First-principles data

KTi₄C₂O₃ (space group #166) by r²SCAN => ΔEf -2.04 eV per atom
TlOCl (space group Pmmn) by a fit to the RPA's screening (on r2SCAN's bands) => reciprocal screening length 1.25 Å⁻¹
Li₃YSb₂ (space group #164) by r²SCAN => magnetic moment 0.00 μ_B/atom
MoCl₃ (space group #59) by r²SCAN => highest magnetic moment on any atom 1.78 μB, saturation magnetic polarisation Js 0.00 T, energy by which FM order is favored over the best competing order -577 meV per magnetic atom